Simulation summary

DFT-r2SCAN run on YMn8Al4 (I-4m2, #119) finished: maximum atomic magnetic moment μ_max = 3.51 μB, μ_0M_s = 0.00 T, modulus of the electron spin polarization P(E_F) = 0.0 %, ferromagnetic stabilization energy relative to the lowest competing magnetic order = -195 meV per magnetic atom
r2SCAN+U+rVV10 run on NiCrOF5 (Pc, #7) finished: volumetric mass density = 4.02 g/cm^3, formation energy ΔE_cp relative to the most competing phases = 125 meV atom⁻¹
DFT-PBE run on MnMoS4 (manganese tetrathiomolybdate) (I-4, #82) finished: V/N = 27 A^3/atom
DFT-HSE06 run on Ba2PbTeO6 (I4/m, #87) finished: formation enthalpy = -1.9 eV/atom
DFT-HSE06 run on Na3BeCl5 (Fm-3m) finished: calculated smallest direct gap = 5.71 eV
DFT-r2SCAN run on Be2B2PN5 (C2, #5) finished: volumetric mass density = 3.36 g/cm^3, formation energy ΔE_cp relative to the most competing phases = 108 meV atom⁻¹, E_coh per atom = 5.88 eV/atom
r2SCAN+U run on Na2MnIrO6 (C2/m) finished: net magnetization = 0.0 Bohr magnetons per atom
DFT-r2SCAN run on TiMo4As4 (Cm) finished: volumetric mass density = 7.91 g/cm^3, E_coh per atom = 4.76 eV/atom, DOS(E_F) = 0.42 per eV per atom